rev-vdW-DF2 run on one titanium atom on free-standing monolayer 1H-TaS2 with one tantalum vacancy, adsorption configuration, supercell of 47 atoms excluding the adatom finished: work function on the adatom side of the sheet = 6.12 eV
r2SCAN+rVV10 run on GeO2 in the amorphous state, reaction Ge-O + H2O → Ge-OH + H-O of one molecule with one Ge-O bond, for one representative 1.76 Å Ge–O bond, attacked Ge coordinated by 4 O, leaving O by 2 Ge, Ge–O–Ge angle 126° (remark: a learned potential made the glass) finished: computed E_LUMO − E_HOMO at Γ for the starting cell without the molecule = 3.92 eV, computed E_g (supercell, Γ, pre-reaction complex) = 3.58 eV, computed Γ–Γ gap of the periodic cell in the product configuration = 3.57 eV
ωB97M-V//ωB97X-D3(BJ) run on As(NCO)2⁺ + NCO⁻ channel in the electron-impact ion-pair dissociation of gas-phase As(NCO)3 (remark: not checked against measurements) finished: thermochemical threshold at 0 K = 7.80 eV
a mean-field microkinetic model on optB88-vdW//rev-vdW-DF2 (worse than guessing on published processes) run on thermal ALD of Ru on Ru(0001) from Ru(Me-amd)2(CO)2, then O2, then CH3OH, doses: 10 Pa for 2 s then 100 Pa for 10 s then 100 Pa for 10 s, with 5 s purges, Me-amd: N,N'-dimethylacetamidinate (remark: this model missed its lab check; the model has no sink for the precursor's carbon, so any that stays limits growth; no sign that the precursor is stable) finished: upper temperature limit of the ALD window (scanned from 50 to 400 °C) = 400 °C
r2SCAN-D4//ωB97X-D3(BJ) run on gas-phase DI channel e⁻ + YCl2I → 2e⁻ + YClI⁺ + Cl (remark: not checked against measurements) finished: thermochemical threshold at 0 K = 11.80 eV
LAK on r2SCAN geometries run on InGaZnO4 (amorphous, low density, 5.24 g/cm³), O atom (bonded to 1 In and 2 Zn; 3.76 Å from the defect) at interstitial H (charge -1; as H on metal; nearest metals In at 1.8 Å, In at 1.9 Å, Zn at 2.6 Å, Ga at 2.8 Å and In at 3.4 Å) (remark: such values missed their lab check; a learned potential made the glass; usually not the lowest form at this charge; includes a lasting rearrangement of the glass) finished: C_Q (e²qQ/h) of ¹⁷O = 2.07 MHz
ωB97M-V/SMD//B3LYP-D4 with no outer waters run on the aqueous conversion of [VF(H2O)5]²⁺ (octahedral, triplet) to [VF(H2O)6]²⁺ (capped trigonal prismatic, triplet), balanced by liquid water (remark: not checked against measurements) finished: ΔG° at 25 °C = 33.5 kJ mol⁻¹
transition-state theory on rev-vdW-DF2//r2SCAN+rVV10 run on OH-terminated amorphous TiO2 (4.1 OH nm⁻²), reaction O-[C5H13O2Si]* + MoCl5 → O-MoCl4* + [C5H13O2Si]Cl* at a full inhibitor layer of trimethoxy(propyl)silane (bound by Si(nPr)(OMe)3 + H* → SiC5H13O2* + CH4O; 2.0 per nm²), less one molecule per cell,, A = 1.46 nm², P = 10 Pa (remark: not checked against measurements; from a constrained structure, not a true saddle; one patch of a glass that a learned potential made; the true top may be higher; with estimated vibrations) finished: decadic logarithm of the rate coefficient in s⁻¹ for reaction out of the adsorbed state at 400 °C = 2.7